rhombohedral indium aluminum oxide (InAlO3) (#161), (11-20) surface, 7.7 Å film / DFT-HSE06 / average nearest-neighbour interatomic distance: 1.891 Å / film thickness (nucleus to nucleus): 6.964 Å / shortest nearest-neighbor distance: 1.789 Å